DFT results

According to DD-PBE0 on HSE06 geometries, a vacancy of Si next to interstitial O in beta-Si3N4 in P63/m (charge +3, spin 1/2, about C1 symmetry, nucleus: N with 2 N at 1.35 to 1.36 Å and 1 O at 1.37 Å, part of the defect and with the most spin) has an isotropic ¹⁴N hyperfine coupling a of 63.1 MHz, an axial ¹⁴N hyperfine coupling b (A∥ = a + 2b) of 31.1 MHz, a quadrupole coupling eQVzz/h of ¹⁴N of -5.67 MHz and a net spin on the atom (in its Voronoi cell) of 0.467 electrons.